DFT results

TiPdSi₂ [Pmn2₁], ε_[001] = -1%, uniaxial; DFT (PBE); theoretical E_gap: 0.00 eV
Ba₂H₃NO₆ [P6̄2m]; DFT (PBEsol) (remark: without LO-TO splitting); maximum zone-center phonon frequency (no LO-TO splitting): 3667 cm-1
ordered AlP₀.₇₅As₀.₂₅ [Amm2]; GFN1-xTB (tight binding); volume per atom: 21.4 Å³ per atom
alpha-Ga₄GeO₈, P = 3 GPa; BLYP; electron band mass: 0.23 m0
Sr₅Fe₂IrO₁₀ [I4/mmm]; PBE+U; net magnetization: 0.12 Bohr magnetons per atom
Ge2SSe [R-3m]; DFT (PBE); lattice constant a: 3.925 Å; lattice parameter c: 19.21 Å; theoretical density: 4.980 g/cm^3; mean distance to the closest neighbouring atom: 2.756 Å
ordered Sn₀.₂₅Si₀.₇₅ [P4̄m2], fixed GeSi₃ cell; PW91 (remark: doubtful); DOS within ~0.2 eV of E_F: 0.022 states/eV per atom
ZrPdSi₂ [Pmc2₁]; PET-MAD-S 1.6 (machine-learned potential) (remark: without LO-TO splitting); maximum zone-center phonon frequency (no LO-TO splitting): 344 cm-1